DFT results

* O vacancy with one extra N atom near the interface between (001)-oriented bixbyite In₂O₃ and an amorphous Al₂O₃ overlayer, 1.2 Å into the amorphous Al2O3 from interface 1: HSE06 (remark: one site in one model; this method missed its lab check) ε(+3/+2) relative to the valence band maximum of bixbyite In₂O₃ 1.32 eV, ε(+2/0) relative to the valence band maximum of bixbyite In₂O₃ 2.01 eV, ε(0/-1) relative to the valence band maximum of bixbyite In₂O₃ 2.56 eV